## bare (010) face of beta-Ga₂O₃, surface Ga atom (bonded to 4 O; 0.7 Å below the adsorbate-free surface's top heavy atom) beside intact adsorbed MoF6, coverage 0.73 × 10¹⁴ cm⁻²
PBEsol ΔSCF on r2SCAN+rVV10 geometries results
remark: its lab check passed, but had no case like this; the surface is metastable, as it has a lower form; partly dissociated, with a bond stretched by over 18%; its calibration, in a metal, may not carry over; at best metastable, as a reacted form is lower; a bond of the surface opens
core-level Ga 2p3/2 binding energy (from the vacuum level of the adsorbate-free surface, calibrated to one measured line): 1123.40 eV